{"formula": "amorphous oxide of In and Ga in the atomic ratio 1:5", "case": "H atom (neighbours Ga at 1.57 Å (which has 3 O), Ga at 2.03 Å (3 O); nearest O at 2.50 and 2.59 Å) at an O vacancy holding one H (charge -1; as H on metal; the missing O was bonded to 3 Ga; nearest metals Ga at 1.4 Å, Ga at 1.9 Å, Ga at 2.0 Å, Ga at 3.2 Å and Ga at 3.5 Å)", "xc": "HSE06 on r2SCAN geometries", "remark": "such values missed their lab check, which had only other elements; a learned potential made the glass; metals trap two of the electrons, and in HSE06 such forms are almost never as stable as charge +1", "²H quadrupolar coupling constant (C_Q) [MHz]": 0.071, "η (EFG)": 0.37}
{"formula": "RuSi", "sg": "Pm3̄m", "case": "interstitial Ag (Agᵢ) diffusion", "xc": "r²SCAN", "magnetic moment of Ag in the lowest-energy state [μ_B]": 0, "defect relaxation volume in the ground state [Å^3]": 29.0, "minimum Ag-Si distance in the ground state [Å]": 2.63, "minimum Ag-Ru distance in the ground state [Å]": 2.67}
{"formula": "gaseous ZnHMe", "case": "name: hydrido(methyl)zinc", "xc": "binary-encounter-Bethe (BEB) theory on Hartree-Fock orbitals with an ωB97M-V threshold", "remark": "this method missed its lab check", "maximum total ionisation cross section by electron impact [Å²]": 6.42}
{"formula": "ZrO₂ (polar orthorhombic, No. 29) doped with Mg and Ta on 6.25% and 12.5% of the cation sites respectively", "case": "zero pressure, one Zr₂₆Ta₄Mg₂O₆₄ SQS", "xc": "r2SCAN+rVV10", "mean Bader charge on Ta atoms [e]": 3.03, "mean Bader charge on Zr atoms [e]": 2.69, "mean Bader charge on Mg atoms [e]": 1.78, "mean Bader charge on O atoms [e]": -1.34}
{"formula": "PtAl₂", "sg": "Fm3̄m", "case": "Al-site Mg, rich limits from the elemental reference phases or the onset of spontaneous vacancy formation, neglecting secondary compound phases", "xc": "optB86b-vdW on r2SCAN geometries", "remark": "not checked against measurements", "dissolution energy of Mg from bulk Mg (Pt-rich) [eV]": -0.87, "dissolution energy of Mg from bulk Mg (Al-rich) [eV]": 0.46}
{"formula": "h-BN", "sg": "P6₃/mmc", "case": "B-site Be neighboring B-site Be, at the measured lattice, charge +1, spin 3/2, about C1 symmetry, nucleus: N with 1 B at 1.43 Å and 2 Be at 1.58 to 1.62 Å, with the most spin", "xc": "HSE06", "¹⁴N isotropic hyperfine coupling constant [MHz]": 7.98, "¹⁴N dipolar HFCC A_dip (A∥ = A_iso + 2A_dip) [MHz]": 11.6, "¹⁴N quadrupole coupling constant e²qQ/h [MHz]": 5.78, "quadrupole asymmetry parameter": 0.30, "net unpaired spin inside the atomic Voronoi polyhedron [electrons]": 0.760, "s contribution to the site's PAW-sphere spin magnetisation [electrons]": 0.018}
{"formula": "α-BeO", "case": "Be-site C, q = -2, C relaxed into a vacancy–C_i-like complex, phonon–electron scattering omitted, n_def = 1 × 10^20 cm^-3", "xc": "HSE06 (partly with r2SCAN force constants) + T-matrix and Boltzmann transport", "remark": "the same calculation in r2SCAN missed its lab check on dopants that give free carriers", "average defect scattering rate of 3 THz phonons from mass contrast alone [ns⁻¹]": 0.0052, "average defect scattering rate of 4 THz phonons from mass contrast alone [ns⁻¹]": 0.017, "average defect scattering rate of 6 THz phonons from mass contrast alone [ns⁻¹]": 0.097, "average defect scattering rate of 8 THz phonons from mass contrast alone [ns⁻¹]": 0.38, "average defect scattering rate of 12 THz phonons from mass contrast alone [ns⁻¹]": 3.1, "average defect scattering rate of 16 THz phonons from mass contrast alone [ns⁻¹]": 3.2}
{"formula": "the reaction AlH3(N(CH3)3)* → AlH3* + N(CH3)3* on Rh(111) precovered with 9.9 F per nm²", "case": "1.01 nm² cell", "xc": "rev-vdW-DF2", "transition-state Al–N bond length for the bond being broken [Å]": 3.83, "modulus of the imaginary harmonic frequency of the transition structure on a rigid slab [1/cm]": 37, "q_ads(TS), net Bader charge [e]": 1.23, "ZPE correction to E_a,fwd [eV]": -0.13}
{"formula": "conversion of the ring species cyclo[CH₂CH₂CH₂CH₂CH₂CH₂CHCH]* to cyclo[CH₂CH₂CH₂CHCH₂CH₂CHCH]* with release of H* onto Pt(111)", "xc": "RPBE//rev-vdW-DF2", "remark": "not checked against measurements", "Δ_rE for separately adsorbed species [eV]": 0.73}
{"formula": "gaseous Hf(allyl)(NMe2)3⁺", "case": "doublet, cation of: (allyl)tris(dimethylamido)hafnium", "xc": "ωB97X-D3(BJ)", "Hirshfeld partial charge on hafnium [e]": 0.67, "total Hirshfeld charge of the allyl fragment [e]": 0.06, "lowest Hirshfeld charge on a single dimethylamido ligand [e]": -0.03, "highest sum of Hirshfeld atomic charges within one dimethylamido ligand [e]": 0.33, "Hirshfeld spin population on the Hf atom": -0.01, "net Hirshfeld spin on the allyl (C3H5) group": 0.10}
{"formula": "lanthanum interstitial in amorphous Ta₄N", "case": "initially placed in the largest voids and relaxed, averaged over sites", "xc": "r²SCAN", "remark": "a learned potential made the glass", "La Bader charge at the local minimum [e]": 0.84, "volume of the Bader basin of La at its resting site [Å^3]": 20.2, "atomic magnetic moment of La at a local energy minimum [μ_B]": 0, "d_min(La–X) at rest, X = any neighbouring atom [Å]": 2.56}
{"formula": "SiC", "sg": "P6₃mc", "case": "cleavage fracture on (101̄0) planes, 6H polytype, a cut that shares one atomic plane's atoms between the two sides, with Si and C outermost on both sides", "xc": "PBEsol on rescaled r2SCAN geometries", "remark": "not checked against measurements; may be of another magnetic state; may depend on the slab's thickness", "ideal work of separation to form two surfaces relaxed with (1×1) periodicity [J/m²]": 6.83}